crystal; system; functional; remark; result
CdI2-type HfS2; interstitial Ti atom; r2SCAN+rVV10 with HSE06 band edges; "a lower state may be missing; a charge may not be stable; such peaks were too low in GaN"; luminescence peak if a centre of charge +3 captures an electron radiatively 0.74 eV
otherwise uncovered (110) surface of InSb; reaction C2H5* + H* → C2H6(g) (recombinative desorption) at two bonded surface atoms (In-C2H5 and Sb-H), 1.80 nm² supercell; HSE06-D3(BJ)//r2SCAN+rVV10; not checked against measurements; "reaction energy ΔEr to the isolated products -0.63 eV; pre-desorption reaction energy (to adsorbed products) -0.95 eV; desorption energy E_des (gaseous product) 0.33 eV"